DFT results

r2SCAN gives Sr2MnO4 (I4/mmm) (+1.2% biaxial strain in the (100) plane) (remark: not the ground state) a theoretical energy band gap of 0.31 eV.
PBEsol predicts that YMg2Si2 (C2/m) has a dimensionless electron–phonon coupling λel-ph of 0.381 and a conduction-electron mean free path at 300 K of 8.597 nm.
PBEsol predicts that Cd1 Mg2 Te4 Zn1 (I-4) has an atomic volume of 32.1 A^3/atom.
MACE-MPA-0 (machine-learned potential) predicts that N1 Sc4 Se3 (Cmmm) has a formation energy from the elements of -1.63 eV per atom.
r2SCAN gives MnSnF6 (R-3) (remark: not the ground state) a min. optical phonon freq. at Γ (imag. as negative) of 102.6 cm-1.
WC predicts that stannite-type Ag2ZnSnS4 (+1% biaxial strain in the (001) plane) has an E_strain of 0.709 meV atom⁻¹ and a mean in-plane stress σ∥ (positive = tensile) of 0.526 GPa.
rev-vdW-DF2 gives Hf1 Pd2 Ti1 W2 (Imm2) (+2.25% uniaxial strain along [010], other dimensions held) a density of states within about 0.2 eV of the Fermi energy of 1.144 states/eV per atom, an E_strain of 8.497 meV atom⁻¹ and a uniaxial normal stress (compression negative) of 6.717 GPa.
r2SCAN predicts that ZrPd5As (P4/mmm) has an electron-phonon resistivity at 300 K of 30.8 μΩ cm.